triclinic C₁₆H₁₆N₂S₄ (P-1), at p = 2 GPa | r2SCAN+D3(BJ) | volume 9.4 Å³/atom
hexagonal La₂AuHgSi₂ (P-6m2) | SevenNet-0 (machine-learned potential) | bulk modulus 73 GPa